Calculations on the gas-phase insertion MoH2Cp2 + SiCl2 → MoH(SiHCl2)Cp2 with ωB97X-D3(BJ) yield a transition-state entropy at 298 K and 1 bar (relative to the separated reactants, singlet path) of -170.3 J/(mol K) and a zero-point contribution to the transition-state enthalpy (relative to the separated reactants, singlet path) of -0.6 kJ/mol.
Calculations on the gas-phase ligand exchange Ir(hfac)(CO)2 + AlH3 → IrH(CO)2 + AlH2(hfac) (hfac: hexafluoroacetylacetonate) with ωB97X-D3(BJ) yield a transition-state entropy at 298 K and 1 bar (relative to the separated reactants, singlet path, step 2 of 2) of -154.2 J/(mol K) and a zero-point contribution to the transition-state enthalpy (relative to the separated reactants, singlet path, step 2 of 2) of 11.2 kJ/mol.
With ωB97X-D3(BJ), we obtain for the gas-phase reaction RuCp2 + Si(NH2)4 → Ru(NH2)Cp + Si(NH2)3(cyclo[CHCHCHCHCH]) (second reactant: a molecular model of an amino group; surface modeled: silicon nitride) (remark: another of the model's groups binds in the highest saddle, which may lie too low) a transition-state entropy at 298 K and 1 bar (relative to the separated reactants, singlet path, step 2 of 2) of -158.0 J/(mol K) and a zero-point contribution to the transition-state enthalpy (relative to the separated reactants, singlet path, step 2 of 2) of 0.2 kJ/mol.
With ωB97X-D3(BJ), we obtain for the gas-phase protolysis Si(CH3)3(N(CH3)2) + HI → SiI(CH3)3 + HN(CH3)2 a transition-state entropy at 298 K and 1 bar (relative to the separated reactants, singlet path, step 2 of 2) of -172.0 J/(mol K) and a zero-point contribution to the transition-state enthalpy (relative to the separated reactants, singlet path, step 2 of 2) of 26.8 kJ/mol.
Calculations on the gas-phase oxidative-addition pathway from RhH(CO)$_3$ + HI to RhH$_2$I(CO)$_3$ with ωB97X-D3(BJ) yield a transition-state entropy at 298 K and 1 bar (relative to the separated reactants, singlet path) of -137.3 J/(mol K) and a zero-point contribution to the transition-state enthalpy (relative to the separated reactants, singlet path) of 3.7 kJ/mol.
With ωB97X-D3(BJ), we obtain for the gas-phase oxidative-addition pathway from Co(CH$_2$CHCH$_2$)(CO)$_2$ + SiH$_4$ to CoH(CH$_2$CHCH$_2$)(SiH$_3$)(CO)$_2$ a transition-state entropy at 298 K and 1 bar (relative to the separated reactants, singlet path) of -156.6 J/(mol K) and a zero-point contribution to the transition-state enthalpy (relative to the separated reactants, singlet path) of 9.3 kJ/mol.
With ωB97X-D3(BJ), we obtain for the oxidative addition of CH$_4$ to Ir(acac)(CO) to form IrH(acac)(CH$_3$)(CO) in the gas phase (acac: acetylacetonate) a transition-state entropy at 298 K and 1 bar (relative to the separated reactants, singlet path, step 2 of 2) of -138.3 J/(mol K) and a zero-point contribution to the transition-state enthalpy (relative to the separated reactants, singlet path, step 2 of 2) of -0.1 kJ/mol.
Calculations on the reaction of IrCl3 with SiH4 to form Ir(SiH3)Cl2 and HCl in the gas phase with ωB97X-D3(BJ) yield a transition-state entropy at 298 K and 1 bar (relative to the separated reactants, triplet path, step 1 of 2) of -146.1 J/(mol K) and a zero-point contribution to the transition-state enthalpy (relative to the separated reactants, triplet path, step 1 of 2) of 5.8 kJ/mol.
With ωB97X-D3(BJ), we obtain for the gas-phase reaction HfI4 + HOSiH2OSiH2OH → Hf(OSiH2OSiH2OH)I3 + HI (path: proton relay through the neighboring OH; second reactant: a molecular model of a pair of neighbouring silanols; surface modeled: silica) a transition-state entropy at 298 K and 1 bar (relative to the separated reactants, singlet path, step 2 of 2) of -190.3 J/(mol K) and a zero-point contribution to the transition-state enthalpy (relative to the separated reactants, singlet path, step 2 of 2) of -9.9 kJ/mol.
With ωB97X-D3(BJ), we obtain for the gas-phase addition of BCl$_3$ to WOCl$_4$ to form W(BCl$_2$O)Cl$_5$ a transition-state entropy at 298 K and 1 bar (relative to the separated reactants, singlet path, step 1 of 2) of -169.6 J/(mol K) and a zero-point contribution to the transition-state enthalpy (relative to the separated reactants, singlet path, step 1 of 2) of 0.9 kJ/mol.
Calculations on the gas-phase ligand exchange Ir(acac)(CO)2 + SiH3N(CH3)2 → Ir(N(CH3)2)(CO)2 + SiH3OC(CH3)(CHC(CH3)(O)) (acac: acetylacetonate) with ωB97X-D3(BJ) yield a transition-state entropy at 298 K and 1 bar (relative to the separated reactants, singlet path, step 1 of 2) of -211.6 J/(mol K) and a zero-point contribution to the transition-state enthalpy (relative to the separated reactants, singlet path, step 1 of 2) of 9.7 kJ/mol.
Calculations on the gas-phase ligand exchange Ru(C2H5)Cp(CO)2 + AlH3 → RuH(C2H5)(CO)2 + AlH2Cp with ωB97X-D3(BJ) yield a transition-state entropy at 298 K and 1 bar (relative to the separated reactants, singlet path, step 1 of 2) of -159.2 J/(mol K) and a zero-point contribution to the transition-state enthalpy (relative to the separated reactants, singlet path, step 1 of 2) of 6.3 kJ/mol.
Calculations on the gas-phase ligand exchange B(CH3)3 + Zn(C2H5)2 → B(CH2CH3)(CH3)2 + Zn(C2H5)(CH3) with ωB97X-D3(BJ) yield a transition-state entropy at 298 K and 1 bar (relative to the separated reactants, singlet path, step 2 of 2) of -203.1 J/(mol K) and a zero-point contribution to the transition-state enthalpy (relative to the separated reactants, singlet path, step 2 of 2) of 9.9 kJ/mol.
Calculations on the gas-phase oxidative-addition pathway from CuCl + SiH$_2$Cl$_2$ to CuH(SiHCl$_2$)Cl with ωB97X-D3(BJ) yield a transition-state entropy at 298 K and 1 bar (relative to the separated reactants, triplet path) of -136.3 J/(mol K) and a zero-point contribution to the transition-state enthalpy (relative to the separated reactants, triplet path) of -1.8 kJ/mol.
Calculations on the gas-phase ligand exchange ScCp3 + Al(CH3)3 → Sc(CH3)Cp2 + Al(CH3)2Cp with ωB97X-D3(BJ) yield a transition-state entropy at 298 K and 1 bar (relative to the separated reactants, singlet path, step 1 of 2) of -176.1 J/(mol K) and a zero-point contribution to the transition-state enthalpy (relative to the separated reactants, singlet path, step 1 of 2) of 6.0 kJ/mol.
Calculations on the gas-phase oxidative-addition pathway from Ru(CO)$_3$ + H$_2$ to RuH$_2$(CO)$_3$ with ωB97X-D3(BJ) yield a transition-state entropy at 298 K and 1 bar (relative to the separated reactants, singlet path, step 2 of 2) of -115.9 J/(mol K) and a zero-point contribution to the transition-state enthalpy (relative to the separated reactants, singlet path, step 2 of 2) of 15.0 kJ/mol.
With ωB97X-D3(BJ), we obtain for the gas-phase formation of SiClF$_3$ and Al(CH$_3$)$_2$F from SiF$_4$ and Al(CH$_3$)$_2$Cl via ligand exchange a transition-state entropy at 298 K and 1 bar (relative to the separated reactants, singlet path, step 2 of 2) of -157.5 J/(mol K) and a zero-point contribution to the transition-state enthalpy (relative to the separated reactants, singlet path, step 2 of 2) of 2.2 kJ/mol.